Simulation summary

Calculations on RbNiPaS3 (space group Cmcm) with r2SCAN meta-GGA yield an energy above hull of 0.0 meV/atom, a cohesive energy of 5.03 eV/atom, a density of 5.43 g/cm³ and a formation energy with spin-orbit coupling of -1.591 eV/atom. With r²SCAN+U, we obtain for Rb₂NaCrOF₅ (space group Fmm2) an energy above hull of 74 meV/atom and a density of 4.03 g/cm³.